{"compound": "wurtzite GaN", "space_group": "P6_3mc, #186", "system": "F incorporated on the N sublattice paired with the Ga vacancy, charge 0, spin 1/2, about C1 symmetry, nucleus: N with 4 Ga at 1.95 to 1.96 Å, 2.98 Å from the atom with the most spin", "method": "HSE06", "isotropic ¹⁴N hyperfine coupling a [MHz]": 4.68, "axial ¹⁴N hyperfine coupling b (A∥ = a + 2b) [MHz]": 2.15, "quadrupole coupling eQVzz/h of ¹⁴N [MHz]": 0.10, "field-gradient asymmetry η": 0.58, "net spin on the atom (in its Voronoi cell) [electrons]": 0.037, "net s spin on the atom (in its PAW sphere) [electrons]": 0.002}
{"compound": "sinoite (Si2N2O)", "system": "Al incorporated on the Si sublattice paired with the O vacancy, charge 0, spin 1/2, about C1 symmetry, nucleus: N with 3 Si at 1.71 to 1.74 Å, 1.71 Å from the atom with the most spin, the 3rd highest in isotropic coupling's size of 3 such", "method": "PBEsol on HSE06 geometries", "remark": "this charge is never the stable one", "isotropic ¹⁴N hyperfine coupling a [MHz]": 16.0, "axial ¹⁴N hyperfine coupling b (A∥ = a + 2b) [MHz]": 3.69, "quadrupole coupling eQVzz/h of ¹⁴N [MHz]": -1.90, "net spin on the atom (in its Voronoi cell) [electrons]": 0.074}
{"compound": "beta-Si3N4", "space_group": "P6_3/m, #176", "system": "As incorporated on the N sublattice, charge -1, spin 1/2, on the N site with 3 Si at a mean 1.74 Å, about C1 symmetry, nucleus: N with 3 Si at 1.71 to 1.76 Å, 1.76 Å from the atom with the most spin", "method": "HSE06", "remark": "this charge is never the stable one", "isotropic ¹⁴N hyperfine coupling a [MHz]": 81.3, "axial ¹⁴N hyperfine coupling b (A∥ = a + 2b) [MHz]": 3.60, "net spin on the atom (in its Voronoi cell) [electrons]": 0.098, "net s spin on the atom (in its PAW sphere) [electrons]": 0.025, "net p spin on the atom (in its PAW sphere) [electrons]": 0.045}
{"compound": "wurtzite AlN", "space_group": "P63mc", "system": "C on N's site, charge +1, spin 1, about C1 symmetry, nucleus: N with 4 Al at 1.87 to 1.90 Å, 3.05 Å from the atom with the most spin", "method": "HSE06", "isotropic ¹⁴N hyperfine coupling a [MHz]": 2.08, "axial ¹⁴N hyperfine coupling b (A∥ = a + 2b) [MHz]": 1.72, "quadrupole coupling eQVzz/h of ¹⁴N [MHz]": 0.36, "field-gradient asymmetry η": 0.58, "net spin on the atom (in its Voronoi cell) [electrons]": 0.058, "net s spin on the atom (in its PAW sphere) [electrons]": 0.002}
{"compound": "bixbyite In2O3", "system": "N at an interstitial site, charge 0, spin 1/2, about C1 symmetry, nucleus: N with 1 O at 1.34 Å and 3 In at 2.13 to 2.40 Å, part of the defect and with the most spin", "method": "DD-PBE0 on HSE06 geometries", "isotropic ¹⁴N hyperfine coupling a [MHz]": 17.5, "axial ¹⁴N hyperfine coupling b (A∥ = a + 2b) [MHz]": 28.1, "quadrupole coupling eQVzz/h of ¹⁴N [MHz]": -5.60, "net spin on the atom (in its Voronoi cell) [electrons]": 0.545}
{"compound": "BN", "space_group": "F-43m, #216", "system": "B vacancy, charge -1, spin 1, about Cs symmetry, nucleus: N with 4 B at 1.56 to 1.59 Å, 2.45 Å from the atom with the most spin, mean of 4 alike", "method": "PBEsol on HSE06 geometries", "remark": "not a gapped ground state in this method", "isotropic ¹⁴N hyperfine coupling a [MHz]": 2.85, "axial ¹⁴N hyperfine coupling b (A∥ = a + 2b) [MHz]": 1.14, "quadrupole coupling eQVzz/h of ¹⁴N [MHz]": 0.07, "net spin on the atom (in its Voronoi cell) [electrons]": 0.036}
{"compound": "alpha-Al2O3", "system": "N incorporated on the O sublattice paired with N incorporated on the O sublattice, charge -1, spin 1/2, about C1 symmetry, nucleus: N with 4 Al at 1.87 to 1.99 Å, part of the defect and with the most spin", "method": "DD-PBE0 on HSE06 geometries", "isotropic ¹⁴N hyperfine coupling a [MHz]": 23.3, "axial ¹⁴N hyperfine coupling b (A∥ = a + 2b) [MHz]": 32.2, "quadrupole coupling eQVzz/h of ¹⁴N [MHz]": 4.80, "net spin on the atom (in its Voronoi cell) [electrons]": 0.660}
{"compound": "α-quartz SiO2", "space_group": "P3221", "system": "N on O's site next to N on O's site, charge +1, spin 1/2, about C1 symmetry, nucleus: N with 1 N at 1.38 Å and 2 Si at 1.85 to 1.86 Å, part of the defect, 1.38 Å from the atom with the most spin", "method": "r²SCAN on HSE06 geometries", "remark": "in a test radical the isotropic part was over 25% off the all-electron value", "isotropic ¹⁴N hyperfine coupling a [MHz]": 31.3, "axial ¹⁴N hyperfine coupling b (A∥ = a + 2b) [MHz]": 24.6}
{"compound": "hafnon (HfSiO4)", "system": "N incorporated on the O sublattice paired with H at an interstitial site, charge -1, spin 1/2, about C1 symmetry, nucleus: N with 1 H at 1.03 Å, 1 Si at 1.70 Å and 2 Hf at 2.18 to 2.28 Å, part of the defect, 3.86 Å from the atom with the most spin", "method": "HSE06", "remark": "this charge is never the stable one", "isotropic ¹⁴N hyperfine coupling a [MHz]": -0.17, "axial ¹⁴N hyperfine coupling b (A∥ = a + 2b) [MHz]": 0.08, "quadrupole coupling eQVzz/h of ¹⁴N [MHz]": 2.22, "field-gradient asymmetry η": 0.52, "net spin on the atom (in its Voronoi cell) [electrons]": 0.001}